Calculated properties

[r2SCAN meta-GGA] silicon carbide (P63mc), basal Shockley partial with an angle of 90° between its Burgers vector and line direction, 4H polytype, Burgers vector 1/3⟨1-100⟩, line along ⟨11-20⟩, glide plane (0001), core structure: glide set, with the single-period reconstruction, dipole array with cores 19 Å apart (remark: not checked against measurements): length of the most compressed Si-C bond, C core = 1.82 Å, length of the most extended silicon–carbon bond at the carbon core = 1.99 Å, d(C-C) at the C core = 1.72 Å